First-principles data

| Compound | Symmetry | Functional | Remark | Formation energy [eV/atom] |
|---|---|---|---|---|
| FeCo3Ni3 | I4mm | GGA-PBEsol | - | -0.01 |
| Li2CaGeSe4 | I-42m, No. 121 | r²SCAN | - | -1.24 |
| Li2RuO3 | C2/m | SOGGA11 | doubtful: it includes the strain energy of another functional's geometry | -1.32 |
| PtSiCSn | Pmm2, No. 25 | mBEEF | doubtful: it includes the strain energy of another functional's geometry | 0.19 |